Calculated properties

Within r2SCAN+SOC, P$_\text{S}$ (next to 4 Hg) in orthorhombic Hg$_{3}$ZnS$_{2}$Se$_{2}$ (space group Pmm2) (on 1 of 8 sublattice sites) (remark: doubtful: it includes the strain energy of another functional's geometry) is found to have a substitution energy of 1.30 eV.

As$_\text{Pd}$ in L12 TiPd$_{3}$ (on 1 of 24 sublattice sites) was studied in DFT (PBEsol), where its substitution energy equals 1.85 eV.